{"formula": "InGa6P3As4", "sg": "R3m", "case": "+2% biaxial strain in the (0001) plane", "xc": "DFT-HSE06", "computed band gap [eV]": 1.29}
{"formula": "CaCoNiGa2", "sg": "P42/mmc", "case": "on the lattice of CaCoNiSi2", "xc": "DFT-HSE06", "computed band gap [eV]": 0.00}